First-principles data

HgCd5S5Se [#156] by PBEsol -> frequency of the lowest Γ-point optical mode (negative values denote imaginary frequencies) 19.02 cm⁻¹, κl,avg (300 K) 2.850 W/m·K, in-plane (⊥ c) lattice thermal conductivity at 300 K 3.528 W/m·K, κl,avg (300 K, no isotope scattering) 2.932 W/m·K